Compound & Symmetry & Case & Theory & Remark & Energy of formation [eV per atom] & measured \\
\hline
Nb4Ni3Pt & Fmm2, No. 42 & - & PBEsol & - & -0.27 & - \\
NiPd7B4 & Cm, No. 8 & - & PBEsol & - & -0.25 & - \\
CuAsO4 & C2/c, No. 15 & - & HSE06 & - & -0.84 & - \\
Nb2RuSi2 & P4/mbm, No. 127 & - & mBEEF & doubtful: it includes the strain energy of another functional's geometry & -0.60 & - \\
Ca2PdH4 & I4/mmm, No. 139 & - & PET-OMAD-S (machine-learned potential) & - & -0.60 & - \\
BeCdGe2As4 & I-4, No. 82 & - & HSE06 & - & -0.17 & - \\
Hf5MoFe4 & P4/mmm, No. 123 & - & PBEsol & - & -0.26 & - \\
ordered Rb0.25K0.75Cl2 & P1, No. 1 & - & PET-MAD-S 1.6 (machine-learned potential) & - & -1.55 & - \\
Y2IrAuC & P4/mmm, No. 123 & - & PBEsol & - & -0.72 & - \\
InSnI3 & R-3, No. 148 & - & LDA & doubtful: it includes the strain energy of another functional's geometry & -0.68 & - \\
LaCe2In2 & Imm2, No. 44 & - & r²SCAN & doubtful: it includes the strain energy of another functional's geometry & -0.44 & - \\
Rb2CaZn2S4 & C2/m, No. 12 & - & r²SCAN & - & -1.48 & - \\
WGaSe4 & C2/m & - & r²SCAN & - & -0.37 & - \\
In2Ga3As2Sb3 & Imm2, No. 44 & - & vdW-DF3-opt1 & doubtful: it includes the strain energy of another functional's geometry & -0.15 & - \\
CoTeBr & Pmmn, No. 59 & sheet, 1L nanosheet & HSE06 & doubtful: it includes the strain energy of another functional's geometry & -0.38 & - \\
InCrS3 & Cmc2_1, No. 36 & - & HSE06 & doubtful: it includes the strain energy of another functional's geometry & -0.80 & - \\
In2Ga2Se3Te & Pm, No. 6 & - & r²SCAN+D3(BJ)-ATM & - & -0.58 & - \\
Ti2Nb2In & C2/m, No. 12 & - & r²SCAN & - & -0.08 & - \\
Ti2CAs & R-3m, No. 166 & - & HSE06 & doubtful: it includes the strain energy of another functional's geometry & -0.94 & - \\
RbO2F2 & C2/m, No. 12 & - & MS-B86bl & doubtful: it includes the strain energy of another functional's geometry & -0.84 & - \\
Sn5GeSe12 & C2, No. 5 & - & WC & doubtful: it includes the strain energy of another functional's geometry & -0.20 & - \\
MnCo2NiPt4 & Fmm2, No. 42 & - & MACE-MPA-0 (machine-learned potential) & - & -0.15 & - \\
IrCoAl2 & P4/mmm & - & r²SCAN & doubtful & -0.83 & - \\
PdAu2Zn2 & R-3m, No. 166 & - & PET-OMat-S (machine-learned potential) & - & -0.32 & - \\
Sr2In3GaS8 & P222, No. 16 & - & LDA & doubtful: it includes the strain energy of another functional's geometry & -1.13 & - \\
SrMgPdSi2 & I-4m2, No. 119 & - & mBEEF & doubtful: it includes the strain energy of another functional's geometry & -0.55 & - \\
Zn2In4Se7S & Pm, No. 6 & - & r²SCAN+D3(BJ) & doubtful: it includes the strain energy of another functional's geometry & -0.68 & - \\
tin sesquisulfide & R-3, No. 148 & - & HSE06 & doubtful: it includes the strain energy of another functional's geometry & -0.30 & Sn2S3 (Pnma): formation enthalpy = -263.59 kJ/mol (298 K) \\
Ba3Ca4 & I4/mmm, No. 139 & - & BEEF-vdW & doubtful: it includes the strain energy of another functional's geometry & 0.03 & - \\
H3CdSI3 & P1 & sheet, 1 layer & PET-OMAD-S+D3(BJ) (machine-learned potential) & - & -0.41 & - \\
TiSTe & R-3m & sheet, 1 layer & rVV10 & - & -0.97 & - \\
V8Au & I4/mmm, No. 139 & - & MACE-MPA-0 (machine-learned potential) & - & -0.02 & - \\